DFT results

Formula  System  Theory  Remark  Result
H-Si(110) with one Si-H bond on each topmost Si atom  recoil ejection of H from the surface, PKA: outermost H, H-Si bonds to the surface: 1, polar angle 25° from the outward normal, random unblocked azimuth, 1.25 nm² cell, 0 K  HSE06 on r2SCAN geometries  the same calculation in r2SCAN missed its lab check on differences between elements' cohesive energies  frozen-atom removal energy (to take neutral H far away with every atom frozen) 3.48 eV
hydroxylated m-ZrO2(001) (7.5 bridging OH nm⁻²)  recoil ejection of H from the surface, outward normal impulse on an outermost hydrogen atom bound to 1 surface oxygen atom, 1.07 nm² simulation cell at 0 K  r2SCAN+rVV10 on r2SCAN geometries  not checked against measurements  frozen-atom removal energy (to take neutral H far away with every atom frozen) 5.15 eV
initially clean W(110) with 7.1 F atoms added per nm²  recoil ejection of WF2 from the surface, kick along the outward normal to the group WF2 as a whole with ligands that it shared with its neighbours, which has 10 W-W and 3 F-W bonds to the surface and whose W lies 1.55 Å below the highest atom, 0.85 nm² cell at 0 K  PBEsol on r2SCAN geometries  the same calculation in r2SCAN missed its lab check on differences between elements' cohesive energies  frozen-atom removal energy (to take neutral WF2 far away with every atom frozen) 13.46 eV
amorphous HfO2 with 6.7 OH per nm², then modified (OH replaced by Cl: 5.0 per nm²)  recoil ejection of HfCl from the surface, kick along the outward normal to the group HfCl as a whole, which has 3 Hf-O and 2 Hf-Cl bonds to the surface and whose Hf lies 2.36 Å below the highest atom, 1.19 nm² cell at 0 K  DFT (r2SCAN)  not checked against measurements; a learned potential made the glass  frozen-atom removal energy (to take neutral HfCl far away with every atom frozen) 18.92 eV
clean wurtzite ZnO(10-10) surface  recoil ejection of Zn from the surface, primary knock-on atom Zn, 0.84 Å deeper than the outermost atom, 4 Zn–O bonds to the slab, directed along the normal toward vacuum, 1.34 nm² cell, 0 K  PBEsol on r2SCAN geometries  not checked against measurements  frozen-atom removal energy (to take neutral Zn far away with every atom frozen) 7.49 eV
initially clean Al(110) with 8.9 Br atoms added per nm²  recoil ejection of Br from the surface, outward normal impulse on an outermost bromine atom bound to 1 surface aluminum atom, 0.90 nm² simulation cell at 0 K  DFT (r2SCAN)  this method missed its lab check on differences between elements' cohesive energies  frozen-atom removal energy (to take neutral Br far away with every atom frozen) 4.35 eV
Ge(100)-(2×1), with one SH and one H on each dimer, and every SH on the same side of the row  recoil ejection of GeH from the surface, kick along the outward normal to the group GeH as a whole, which has 3 Ge-Ge bonds to the surface and whose Ge lies 2.34 Å below the highest atom, 1.28 nm² cell at 0 K  r2SCAN+rVV10 on r2SCAN geometries  the same calculation in r2SCAN missed its lab check on differences between elements' cohesive energies  frozen-atom removal energy (to take neutral GeH far away with every atom frozen) 5.81 eV
α-cristobalite SiO2(101) with 4.9 F per square nanometre, onto which 0.6 HF per square nanometre were added  recoil ejection of OH from the surface, T = 0 K, supercell area 1.63 nm², outward normal recoil of the whole OH species, with its O atom 0.61 Å deeper than the topmost atom and 1 O–Si bond to the surface  PBEsol on r2SCAN geometries  not checked against measurements  frozen-atom removal energy (to take neutral OH far away with every atom frozen) 6.27 eV
initially clean Mo(100) with 20.2 Cl atoms added per nm²  recoil ejection of Cl from the surface, PKA: Cl with 1 Cl–Mo bond to the surface, depth from topmost atom: 2.27 Å, direction: outward normal, cell: 0.79 nm², temperature: 0 K  r2SCAN+rVV10 on r2SCAN geometries  the same calculation in r2SCAN missed its lab check on differences between elements' cohesive energies  frozen-atom removal energy (to take neutral Cl far away with every atom frozen) 3.94 eV
OH-terminated a-Al2O3, reconstructed, then dosed with HF at 0.9 nm⁻²  recoil ejection of F from the surface, PKA: F with 1 F–Al bond to the surface, depth from topmost atom: 0.72 Å, direction: outward normal, cell: 1.11 nm², temperature: 0 K  PBEsol on r2SCAN geometries  not checked against measurements; a learned potential made the glass  frozen-atom removal energy (to take neutral F far away with every atom frozen) 7.37 eV
Si0.5Ge0.5(100)-(2×1), with one Cl on each dimer atom  recoil ejection of SiCl from the surface, kick 25° from the outward normal at a random open azimuth to the group SiCl as a whole, which has 3 Si-Ge bonds to the surface and whose Si lies 2.03 Å below the highest atom, 1.22 nm² cell at 0 K  HSE06 on r2SCAN geometries  not checked against measurements  frozen-atom removal energy (to take neutral SiCl far away with every atom frozen) 5.65 eV
initially bare amorphous InGaZnO4, then modified (added HCl: 6.0 per nm²)  recoil ejection of Cl from the surface, kick along the outward normal to the Cl atom, which has 1 Cl-Zn bond to the surface and lies 0.59 Å below the highest atom, 1.16 nm² cell at 0 K  r2SCAN+rVV10 on r2SCAN geometries  not checked against measurements; a learned potential made the glass  frozen-atom removal energy (to take neutral Cl far away with every atom frozen) 4.84 eV
initially bare Cu(111), then modified (added O: 13.7 per nm²)  recoil ejection of Cu from the surface, kick along the outward normal to the Cu atom, which has 4 Cu-Cu and 2 Cu-O bonds to the surface and lies 0.93 Å below the highest atom, 0.66 nm² cell at 0 K  r2SCAN+rVV10 on r2SCAN geometries  the same calculation in r2SCAN missed its lab check on differences between elements' cohesive energies; may be of another electronic state than r2SCAN's  frozen-atom removal energy (to take neutral Cu far away with every atom frozen) 5.22 eV
unsupported ML h-BN  recoil ejection of B from the surface, recoil of the topmost B atom (3 B-N bonds to the surface) at 25° to the outward normal, random open azimuth, 4.06 nm² supercell at 0 K  HSE06 on r2SCAN geometries  not checked against measurements  frozen-atom removal energy (to take neutral B far away with every atom frozen) 17.37 eV
unsupported monolayer graphene  recoil ejection of C from the surface, kick along the outward normal to the outermost C, 3 C-C bonds to the surface, 3.91 nm² cell at 0 K  r2SCAN+rVV10 on r2SCAN geometries  the same calculation in r2SCAN missed its lab check on differences between elements' cohesive energies; may be of another electronic state than r2SCAN's  frozen-atom removal energy (to take neutral C far away with every atom frozen) 15.54 eV